Computed values

Q: What does BLYP give for SnIn2Se4 (C2/m)?
A: The volume is 31.1 Å³ per atom.

Q: What does r2SCAN give for ZrHfCo4Si4 (Cmmm)?
A: The lattice constant a is 5.246 Å, the lattice constant b is 9.573 Å, the lattice constant c is 5.246 Å, the density is 7.787 g/cm³ and the mean distance to the nearest neighbour is 2.351 Å.

Task: estimate the r2SCAN result for TlLi2NO4 (I-42m).
Answer: formation energy -0.92 eV per atom

Task: estimate the HSE06 result for Hf4N (Cmmm).
Answer: volume 18.7 Å³ per atom

Q: What does r2SCAN give for gadolinium pyrosilicate (C2/m) (+0.75% (100) biaxial strain)?
A: The magnetic moment is 1.27 μB per atom.

Q: What does HSE06 give for hcp lead (P6_3/mmc) (initially HCP) (remark: doubtful: it includes the strain energy of another functional's geometry)?
A: The energy relative to the fcc structure is 22.19 meV/atom.

Task: estimate the optB88-vdW result for Pt3S2Se4 (P3m1).
Answer: formation energy -0.42 eV per atom

Q: What does PBEsol give for Hg6MgSe6Te (R3m)?
A: The bulk modulus is 49 GPa.

Q: What does rVV10 give for CoI3 (R-3) (pressurized to 4.5 GPa)?
A: The lowest optical phonon at the zone centre (negative if imaginary) is 69.16 cm⁻¹.

Q: What does HISS give for AlFe2 (I4/mcm)?
A: The density of states within about 0.2 eV of the Fermi level is 0.243 states/eV per atom, the spin polarisation near the Fermi level is 3.59 % and the largest spin moment on one atom is 3.054 μB.

Q: What does PET-OMat-S (machine-learned potential) give for Cr4MoSc (F-43m)?
A: The lowest optical phonon at the zone centre (negative if imaginary) is 176.3 cm⁻¹.

Task: estimate the r2SCAN result for TiZrBa2O6 (Fm-3m).
Answer: volume 13.8 Å³ per atom

Q: What does BLYP give for GaK2Cl5 (I4mm)?
A: The mean electronic relative permittivity is 2.432, the long-wavelength refractive index (mean over directions) is 1.559 and the birefringence (extraordinary less ordinary index) is -0.062.

Task: estimate the PBEsol result for Zr3TaC2N2 (R-3m) (-3% biaxial strain in the (0001) plane).
Answer: volume 11.3 Å³ per atom

Q: What does r2SCAN give for Cu5W (P-62m) (at the lattice parameters of WRu5)?
A: The calculated band gap is 0.00 eV.

Q: What does PBEsol+U give for AuScS2 (R3m)?
A: The hole mass (harmonic mean over directions) is 0.378 m_e.